Computed values

compound	symmetry	case	method	remark	result
monoclinic CsSc₄Zr₈N₁₅	C2/m	partner: Cu(001)	r2SCAN meta-GGA	-	r2SCAN work of adhesion to Cu(001) 0.05 J m⁻²; ratio of work of adhesion to work of cohesion for the interface with Cu(001) (DFT-r2SCAN) 0.01; r²SCAN-calculated excess energy per unit area of the interface with Cu(001) 1.95 J m⁻²
face-centered cubic Th(111) on an orthorhombic AlGaN₂(010) [wurtzite (10-10)] substrate	-	-	r2SCAN+rVV10 with HSE06 band edges	this method failed a lab check: a barrier's change between two metals on one substrate	φBn 1.49 eV; φBp 2.90 eV
vertical MoTeS/PtSSe heterostructure of monolayers	-	-	r2SCAN+rVV10 with HSE06 band edges	-	conduction band offset Ec(MoTeS) − Ec(PtSSe) -0.746 eV
rhombohedral KLaS₂(101̄4)/monoclinic As₂Te₃(001)	-	-	r2SCAN+rVV10 with HSE06 band edges	-	valence band offset Ev(KLaS₂) − Ev(As₂Te₃) -1.22 eV; conduction band offset Ec(KLaS₂) − Ec(As₂Te₃) 1.56 eV
orthorhombic SrHfO₃(101)/tetragonal Sr₂TiO₄(001)	-	-	r2SCAN+rVV10 with HSE06 band edges	-	valence band offset Ev(SrHfO₃) − Ev(Sr₂TiO₄) 0.0215 eV; conduction band offset Ec(SrHfO₃) − Ec(Sr₂TiO₄) 2.23 eV
cubic SrS(100) deposited on cubic RbH(100)	-	-	r2SCAN+rVV10	-	work per unit area to separate the interface into two free surfaces 0.602 J m⁻²; closest atomic contact across the interface 2.83 Å; interface dipole barrier 1.82 eV
hexagonal BN(0001)/rhombohedral Ga₂O₃(0001)	-	-	r2SCAN+rVV10 with HSE06 band edges	-	valence band offset Ev(BN) − Ev(Ga₂O₃) -0.0412 eV; conduction band offset Ec(BN) − Ec(Ga₂O₃) 0.841 eV
Fm-3m ZrO2(110) on R-3m B6As(10-11), fit 3	-	-	r2SCAN+rVV10	-	work per unit area to separate the interface into two free surfaces 1.25 J m⁻²; closest atomic contact across the interface 1.38 Å; interface dipole barrier -2.72 eV
face-centered cubic Th(100) on an orthorhombic perovskite BaTiO₃(100) substrate	-	-	r2SCAN+rVV10 with HSE06 band edges	this method failed a lab check: a barrier's change between two metals on one substrate	φBn 0.278 eV; φBp 3.24 eV
In₀.₁₈₇₅Ga₀.₈₁₂₅As₀.₀₆₂₅Sb₀.₉₃₇₅/In₀.₂₅Al₀.₅₆₂₅Ga₀.₁₈₇₅As₀.₅₆₂₅Sb₀.₄₃₇₅ heterojunction, pseudomorphic on GaSb(001)	-	-	HSE06 with spin–orbit coupling	-	conduction band offset Ec(In₀.₂₅Al₀.₅₆₂₅Ga₀.₁₈₇₅As₀.₅₆₂₅Sb₀.₄₃₇₅) − Ec(In₀.₁₈₇₅Ga₀.₈₁₂₅As₀.₀₆₂₅Sb₀.₉₃₇₅) 0.180 eV; valence band offset Ev(In₀.₁₈₇₅Ga₀.₈₁₂₅As₀.₀₆₂₅Sb₀.₉₃₇₅) − Ev(In₀.₂₅Al₀.₅₆₂₅Ga₀.₁₈₇₅As₀.₅₆₂₅Sb₀.₄₃₇₅) 0.451 eV; computed Eg(In₀.₁₈₇₅Ga₀.₈₁₂₅As₀.₀₆₂₅Sb₀.₉₃₇₅) 0.380 eV; computed Eg(In₀.₂₅Al₀.₅₆₂₅Ga₀.₁₈₇₅As₀.₅₆₂₅Sb₀.₄₃₇₅) 1.01 eV
hexagonal Ti₂GaC(0001) on a hexagonal AlN(101̄0) substrate, fit 4	-	-	r2SCAN+rVV10 with HSE06 band edges	this method failed a lab check: a barrier's change between two metals on one substrate	φBn 2.44 eV; φBp 3.21 eV
hexagonal NbN(101̄0) on an antifluorite Na₂Te(111) substrate, fit 2	-	-	r2SCAN+rVV10 with HSE06 band edges	this method failed a lab check: a barrier's change between two metals on one substrate	φBn 2.47 eV; φBp 0.253 eV
antifluorite Na₂O(110)/tetragonal WO₃(001)	-	-	r2SCAN+rVV10 with HSE06 band edges	-	valence band offset Ev(Na₂O) − Ev(WO₃) 1.15 eV; conduction band offset Ec(Na₂O) − Ec(WO₃) 3.07 eV
trigonal Ag₂BaS₂(101̄1)/NaCl-type LiI(100)	-	-	r2SCAN+rVV10 with HSE06 band edges	-	valence band offset Ev(Ag₂BaS₂) − Ev(LiI) 1.09 eV; conduction band offset Ec(Ag₂BaS₂) − Ec(LiI) -1.88 eV
AlSb₀.₇₅As₀.₂₅/AlAs heterojunction, pseudomorphic on AlAs₀.₆₂₅Sb₀.₃₇₅(001)	-	-	HSE06 with spin–orbit coupling	-	conduction band offset Ec(AlAs) − Ec(AlAs₀.₂₅Sb₀.₇₅) -0.258 eV; valence band offset Ev(AlAs₀.₂₅Sb₀.₇₅) − Ev(AlAs) 0.737 eV; computed Eg(AlAs₀.₂₅Sb₀.₇₅) 1.21 eV; computed Eg(AlAs) 1.69 eV
bilayer CdCl(OH)	-	-	r2SCAN+rVV10	-	interlayer sliding stiffness 12.3 GPa/nm; interlayer gap measured between outermost atom centers 1.96 Å
Hf6NiGe2	P-62m	-	r2SCAN meta-GGA	-	computed energy gap 0.00 eV
orthorhombic SrHfO₃(010)/tetragonal Cu₂CdSnS₄(001)	-	-	r2SCAN+rVV10 with HSE06 band edges	-	valence band offset Ev(SrHfO₃) − Ev(Cu₂CdSnS₄) -1.49 eV; conduction band offset Ec(SrHfO₃) − Ec(Cu₂CdSnS₄) 3.19 eV
rhombohedral Zr₃O(101̄1) deposited on cubic ZnS(110)	-	-	r2SCAN+rVV10	this method failed a lab check: work of separation	work per unit area to separate the interface into two free surfaces 2.23 J m⁻²
tetragonal Ti₅Te₄(110) on a hexagonal AlN(112̄0) substrate	-	-	r2SCAN+rVV10 with HSE06 band edges	this method failed a lab check: a barrier's change between two metals on one substrate	φBn 2.50 eV; φBp 3.15 eV
cubic CaSe(100) deposited on orthorhombic SrH₂(011)	-	-	r2SCAN+rVV10	-	work per unit area to separate the interface into two free surfaces 0.650 J m⁻²; closest atomic contact across the interface 2.34 Å; interface dipole barrier 0.449 eV
rhombohedral Ba₃W₂O₉(112̄3)/rhombohedral LaAlO₃(112̄0)	-	-	r2SCAN+rVV10 with HSE06 band edges	-	valence band offset Ev(Ba₃W₂O₉) − Ev(LaAlO₃) -0.754 eV; conduction band offset Ec(Ba₃W₂O₉) − Ec(LaAlO₃) -1.07 eV
cubic SrF₂(110) deposited on cubic BaSnO₃(110)	-	-	r2SCAN+rVV10	-	work per unit area to separate the interface into two free surfaces 0.913 J m⁻²; closest atomic contact across the interface 2.40 Å; interface dipole barrier -1.09 eV
MgCu2-type ScNi₂(111) deposited on 4H-CdBr₂(0001) [4H polytype], fit 2	-	-	r2SCAN+rVV10	this method failed a lab check: work of separation	work per unit area to separate the interface into two free surfaces 0.623 J m⁻²